Simulation summary

| crystal | symmetry | theory | result |
|---|---|---|---|
| Rh₂ZnAl | P4/mmm | r²SCAN | mean atoms-in-molecules (AIM) basin volume for Rh 18.7 Å3; mean atoms-in-molecules (AIM) basin volume for Zn 10.5 Å3; mean atoms-in-molecules (AIM) basin volume for Al 4.9 Å3 |
| C₄H₂Cl₂N₄O₃ | P2₁/c | r2SCAN+rVV10 | mean atoms-in-molecules (AIM) basin volume for C 7.4 Å3; mean atoms-in-molecules (AIM) basin volume for H 2.3 Å3; mean atoms-in-molecules (AIM) basin volume for O 14.4 Å3; mean atoms-in-molecules (AIM) basin volume for N 13.7 Å3; mean atoms-in-molecules (AIM) basin volume for Cl 28.2 Å3 |
| La₂CoC | Immm | r2SCAN+rVV10 | mean atoms-in-molecules (AIM) basin volume for La 32.2 Å3; mean atoms-in-molecules (AIM) basin volume for Co 20.0 Å3; mean atoms-in-molecules (AIM) basin volume for C 12.7 Å3 |
| CsLa₃CBr₆ | C2/m | r2SCAN+rVV10 | mean atoms-in-molecules (AIM) basin volume for Cs 40.8 Å3; mean atoms-in-molecules (AIM) basin volume for La 22.8 Å3; mean atoms-in-molecules (AIM) basin volume for C 15.5 Å3; mean atoms-in-molecules (AIM) basin volume for Br 39.3 Å3 |
| Ba₄NiRh₂Zn | P6̄m2 | r2SCAN+rVV10 | mean atoms-in-molecules (AIM) basin volume for Ba 45.0 Å3; mean atoms-in-molecules (AIM) basin volume for Ni 20.1 Å3; mean atoms-in-molecules (AIM) basin volume for Rh 28.2 Å3; mean atoms-in-molecules (AIM) basin volume for Zn 19.8 Å3 |
| Ba₂LaAg₅O₆ | C2/m | r²SCAN | mean atoms-in-molecules (AIM) basin volume for Ag 18.0 Å3; mean atoms-in-molecules (AIM) basin volume for Ba 23.8 Å3; mean atoms-in-molecules (AIM) basin volume for La 18.1 Å3; mean atoms-in-molecules (AIM) basin volume for O 13.8 Å3 |
| Hf₅ZnSb₃ | P6₃/mcm | r²SCAN | mean atoms-in-molecules (AIM) basin volume for Hf 16.1 Å3; mean atoms-in-molecules (AIM) basin volume for Zn 18.5 Å3; mean atoms-in-molecules (AIM) basin volume for Sb 27.8 Å3 |
| CoSc₂IO₈ | Cmmm | r²SCAN | mean atoms-in-molecules (AIM) basin volume for Co 8.5 Å3; mean atoms-in-molecules (AIM) basin volume for Sc 8.4 Å3; mean atoms-in-molecules (AIM) basin volume for I 8.3 Å3; mean atoms-in-molecules (AIM) basin volume for O 12.9 Å3 |
| Hf₂CoPdCu₂Al₂ | P4̄m2 | r²SCAN | mean atoms-in-molecules (AIM) basin volume for Hf 13.3 Å3; mean atoms-in-molecules (AIM) basin volume for Co 18.1 Å3; mean atoms-in-molecules (AIM) basin volume for Pd 22.0 Å3; mean atoms-in-molecules (AIM) basin volume for Cu 16.2 Å3; mean atoms-in-molecules (AIM) basin volume for Al 10.0 Å3 |
| WCoP₈ | P3̄1c | r²SCAN | mean atoms-in-molecules (AIM) basin volume for W 14.4 Å3; mean atoms-in-molecules (AIM) basin volume for Co 10.2 Å3; mean atoms-in-molecules (AIM) basin volume for P 15.0 Å3 |
| Sc₄S | R3̄m | r²SCAN | mean atoms-in-molecules (AIM) basin volume for Sc 22.7 Å3; mean atoms-in-molecules (AIM) basin volume for S 23.3 Å3 |
| BaGa2As | Cm | r2SCAN+rVV10 | mean atoms-in-molecules (AIM) basin volume for Ba 26.9 Å3; mean atoms-in-molecules (AIM) basin volume for Ga 21.2 Å3; mean atoms-in-molecules (AIM) basin volume for As 31.2 Å3 |
| Pt₆ZnSn | P4/mmm | r²SCAN | mean atoms-in-molecules (AIM) basin volume for Pt 16.8 Å3; mean atoms-in-molecules (AIM) basin volume for Zn 9.8 Å3; mean atoms-in-molecules (AIM) basin volume for Sn 13.3 Å3 |
| SrB₂O(OH)₆·2H₂O | P1̄ | r2SCAN+rVV10 | mean atoms-in-molecules (AIM) basin volume for Sr 16.5 Å3; mean atoms-in-molecules (AIM) basin volume for H 1.8 Å3; mean atoms-in-molecules (AIM) basin volume for B 1.2 Å3; mean atoms-in-molecules (AIM) basin volume for O 15.9 Å3 |
| cubic GeTe | Fm-3m | r2SCAN+rVV10 | mean atoms-in-molecules (AIM) basin volume for Ge 20.1 Å3; mean atoms-in-molecules (AIM) basin volume for Te 32.4 Å3 |
| Sr₃MoO₆ | P1 | r²SCAN | mean atoms-in-molecules (AIM) basin volume for Sr 16.3 Å3; mean atoms-in-molecules (AIM) basin volume for Mo 8.4 Å3; mean atoms-in-molecules (AIM) basin volume for O 14.2 Å3 |
| Sr₃CrSn₂O₉ | C2/m | r2SCAN+U | mean atoms-in-molecules (AIM) basin volume for Sr 16.1 Å3; mean atoms-in-molecules (AIM) basin volume for Cr 6.7 Å3; mean atoms-in-molecules (AIM) basin volume for Sn 9.1 Å3; mean atoms-in-molecules (AIM) basin volume for O 12.9 Å3 |
| Ti3Ru4Al | R-3m | r²SCAN | mean atoms-in-molecules (AIM) basin volume for Ti 9.0 Å3; mean atoms-in-molecules (AIM) basin volume for Ru 20.0 Å3; mean atoms-in-molecules (AIM) basin volume for Al 6.0 Å3 |
| C7H12ClNO6 | P-1 | r2SCAN+rVV10 | mean atoms-in-molecules (AIM) basin volume for C 8.8 Å3; mean atoms-in-molecules (AIM) basin volume for H 2.7 Å3; mean atoms-in-molecules (AIM) basin volume for O 17.0 Å3; mean atoms-in-molecules (AIM) basin volume for N 13.0 Å3; mean atoms-in-molecules (AIM) basin volume for Cl 30.1 Å3 |
| Sc₆SnSb₂Se₃ | C2/m | r²SCAN | mean atoms-in-molecules (AIM) basin volume for Sc 12.0 Å3; mean atoms-in-molecules (AIM) basin volume for Sn 36.3 Å3; mean atoms-in-molecules (AIM) basin volume for Sb 36.7 Å3; mean atoms-in-molecules (AIM) basin volume for Se 31.1 Å3 |
| EuCrF₅ | P2₁/c | r2SCAN+U | mean atoms-in-molecules (AIM) basin volume for Eu 17.5 Å3; mean atoms-in-molecules (AIM) basin volume for Cr 8.2 Å3; mean atoms-in-molecules (AIM) basin volume for F 16.0 Å3 |
| Li₄MgGe₂S₇ | Cc | r²SCAN | mean atoms-in-molecules (AIM) basin volume for Li 3.7 Å3; mean atoms-in-molecules (AIM) basin volume for Mg 6.5 Å3; mean atoms-in-molecules (AIM) basin volume for Ge 12.9 Å3; mean atoms-in-molecules (AIM) basin volume for S 34.5 Å3 |
| Sc2Pd6B | R-3m | r²SCAN | mean atoms-in-molecules (AIM) basin volume for Sc 10.4 Å3; mean atoms-in-molecules (AIM) basin volume for Pd 18.0 Å3; mean atoms-in-molecules (AIM) basin volume for B 6.1 Å3 |
| SrAuVTe₃ | P2₁/m | r2SCAN+rVV10 | mean atoms-in-molecules (AIM) basin volume for Sr 19.7 Å3; mean atoms-in-molecules (AIM) basin volume for Au 22.7 Å3; mean atoms-in-molecules (AIM) basin volume for V 12.7 Å3; mean atoms-in-molecules (AIM) basin volume for Te 36.0 Å3 |